First-principles data

CuPd5Au6In4 [Fmmm] by BLYP (remark: doubtful) → DOS near E_F (about ±0.4 eV) 0.356 states/eV per atom